DFT-r2SCAN predicts that ZnNi2Co (P4/mmm) has a ΔEf of -0.1 eV/atom.

DFT-r2SCAN predicts that Sc2CO (R-3m) has a density of 4.09 g/cm³, an energy above the lowest-energy combination of other phases of 20 meV/atom and a cohesion energy of 6.75 eV/atom.

DFT-r2SCAN gives MoNbO4 (P2_1) an incompressibility of 256 GPa.

DFT-r2SCAN predicts that Lu8Si8O27 (P1) has a density of 6.19 g/cm³ and a cohesion energy of 6.83 eV/atom.

DD-r²SCANH gives B2ONH (C2/m) a difference between the lowest direct and fundamental band gaps (E_dir − Eg) in DD-r2SCANH of 0.44 eV.

r²SCAN+rVV10 gives BaNa2O2 (P-3m1) a density of 4.31 g/cm³, an energy above the lowest-energy combination of other phases of 6 meV/atom and a cohesion energy of 3.99 eV/atom.

HSE06, as a correction to r²SCAN+rVV10 gives a (20-1) slab of Sb2AsS2 (C2/m) a HSE06 ionisation potential (IP) of 4.19 eV and a HSE06 electron affinity of the most stable surface of 3.82 eV.

DFT-r2SCAN predicts that In2Hf3B4 (C2/m) has a volume per atom of 14 Å³ per atom.

r²SCAN+rVV10 gives a (11-20) slab of HgPd9Ba2 (P-6m2) a surface energy γ of 1.4 J m-2.

DFT-HSE06 predicts that AgS2O7 (C2/c) has a calculated Eg^dir of 2.53 eV.

DFT-r2SCAN gives Hf2ZrTa2Fe2Os5Ir3Al5 (C2) a volume per atom of 15 Å³ per atom.

DFT-HSE06 gives WTaCsO5F2 (Cm) a calculated Eg^dir of 4.26 eV.

r²SCAN+rVV10 gives TlNaF4 (I4_1/amd) a net magnetization of 0.0 μB per atom.

DFT-r2SCAN predicts that Ag6GeO8S (I4_1/amd) has a net magnetization of 0.0 μB per atom.

DFT-r2SCAN predicts that Na2Ti4O9 (sodium tetratitanate) (C2/m) has a volume per atom of 12 Å³ per atom.

DFT-r2SCAN predicts that a (0001) slab of VLiO2 (P6_3/mmc) (remark: may be polar) has a surface energy γ of 2.7 J m-2.